crystal & functional & remark & result \\
\hline
one Au atom on free-standing pristine monolayer 1H-MoS2, at 2% biaxial tension & HSE06+rVV10 on r2SCAN+rVV10 geometries & not checked against measurements & E$_b$ for penetration through the sheet, from the landing site 3.91 eV \\
single Ir atom on a freestanding hexagonal-phase SiO$_2$ bilayer, pristine & rev-vdW-DF2 on r2SCAN+rVV10 geometries & not checked against measurements; the top is a crossing of two electronic states; a trap on the path costs more to leave; assumes that the spin changes freely & E$_b$ for penetration through the sheet, from the landing site 0.27 eV \\
one Mo atom on free-standing monolayer 1H-MoTe2 with one Mo vacancy & RPBE on r2SCAN+rVV10 geometries & not checked against measurements; a trap on the path costs more to leave; leaving the opening costs more & E$_b$ for penetration through the sheet, from the landing site 0.36 eV \\
atomic nitrogen (one atom) on a free-standing pristine two-layer sheet of hexagonal SiO$_2$ & r2SCAN+rVV10 & r2SCAN+rVV10 missed the one such barrier measured; the atom probably desorbs more easily than it passes & ΔE‡ for passage through the sheet (from the landing site) 0.29 eV \\